DFT results

compound & case & functional & remark & result \\
\hline
bond-breaking step H₂O* → OH* + H* on oxygen-precovered ruthenium (0001), 11.8 O nm⁻² & 1.02 nm² cell & r2SCAN+rVV10//rev-vdW-DF2 & the same calculation in rev-vdW-DF2 missed its lab check on clean surfaces' barriers; the layer rearranges into a higher form than its reference, and a lower one may exist & activation barrier from the adsorbed reactant 1.21 eV \\
reaction Mo(N(CH3)2)4* → Mo(CH3NCH2)(N(CH3)2)3* + H* on Mo(110) precovered with 11.4 H per nm² & 1.75 nm² cell & r2SCAN+rVV10//rev-vdW-DF2 & the same calculation in rev-vdW-DF2 missed its lab check on clean surfaces' barriers & activation barrier from the adsorbed reactant 0.64 eV; energy of the transition state relative to the gas-phase reactant -2.66 eV; energy of the transition state less that on the clean surface, both relative to the gas 1.30 eV \\